Formula; Symmetry; System; Theory; Remark; Electron effective mass m* [m₀]; observed
ordered GeS0.5Se0.5; No. 31; under biaxial strain of -1% in the (010) plane; GLLB-SC; -; 0.30; -
SnGeSi2O8; No. 65; under biaxial strain of +1.6% in the (001) plane, other dimensions fixed; optB88-vdW; -; 0.26; -
24R-SiC; No. 160; under biaxial strain of +1% in the (0001) plane; vdW-DF; -; 0.46; unstrained SiC (α, P63mc): electron mass = 0.6 m_e (averaged effective mass)
beta-Ge3N4; No. 176; under biaxial strain of +3% in the (0001) plane; r2SCAN; -; 0.22; -
tetragonal BiOBr; -; under uniaxial strain of +0.75% in the [100] direction; optB88-vdW; -; 0.36; -
InAlSe3; No. 148; -; mBJ; -; 0.10; -
β-NaFeO2-type MgSiN2; -; under biaxial strain of +2% in the (010) plane; LDA; -; 0.37; -
PbS2O5; No. 14; under biaxial strain of +3% in the (001) plane, other dimensions fixed; PBEsol; doubtful; 1.48; -
MgCdZn8O10; P3m1; +2% uniaxial strain along [1-100], other dimensions held; PBEsol; doubtful: the gap is so narrow that the bands may be inverted; 0.14; -
RbAu3S2; No. 12; -; PBE+D3(BJ); -; 0.38; -
γ-MgH2; No. 60; under biaxial strain of +1% in the (001) plane; PBEsol; doubtful; 0.41; -
beta-NaS; -; at 2 GPa; optB88-vdW; -; 0.48; -
CdZnS2; P3m1; -; PBEsol; -; 0.14; -
cubic SrZrO3; -; under biaxial strain of +3% in the (111) plane, other dimensions fixed; PBEsol; -; 0.50; -
ScAl5N6; No. 12; under uniaxial strain of +2% in the [010] direction; LDA (VWN); -; 0.49; -
ordered W0.5Mo0.5S2; No. 6; -; r2SCAN; doubtful; 0.61; -
hexagonal delafossite CuScO2; -; -; PBE; -; 1.08; -
ordered Mg0.75Cd0.25S; No. 215; under biaxial strain of -3% in the (111) plane; PBEsol; -; 0.23; -
AlB3N4; P3m1; +2% biaxial strain in the (11-20) plane, other dimensions held; r2SCAN+D4; -; 0.78; -
Ga3AlN4; Pm; -2% biaxial strain in the (001) plane; PBE; -; 0.21; -
brookite TiO2; No. 61; uniaxial [010] strain of +3%, laterally clamped; GFN1-xTB (tight binding); doubtful; 2.95; unstrained TiO2 (anatase, I41/amd): electron mass = 1 m_e (approximate)
beta-tridymite SiO2; -; under biaxial strain of -1% in the (11-20) plane; PBE; -; 0.58; SiO2 (amorphous): electron mass = 0.5 m_e (film, tunnelling effective mass, thermally grown thin oxide, Fowler-Nordheim tunnelling)
Pb8S2Se3Te3; No. 25; uniaxial [001] strain of +2%, laterally clamped; PBE; doubtful; 1.47; -
BiCuSeO; No. 129; under biaxial strain of -1% in the (110) plane; r2SCAN; -; 0.20; -
InGa2P3; No. 119; under uniaxial strain of -2.4% in the [100] direction; r2SCAN; doubtful; 0.13; -
In2Ga3BN6; No. 156; -; RPBE; -; 0.15; -
ordered MoS1.5Se0.5; No. 156; under biaxial strain of +1.5% in the (0001) plane; LAK; -; 0.62; -
AlInGa2O6; No. 146; -; PBE; -; 0.25; -
Sc3InS3Se3; R3m; -; LDA; -; 0.55; -
Ti2SiO6; No. 5; uniaxial [001] strain of -3%, laterally clamped; AM05; doubtful; 1.59; -
NaBaZrBiO6; P42/mmc; -; r2SCAN; doubtful; 0.34; -
Be2ZnF6; C222; -; PBEsol; -; 0.79; -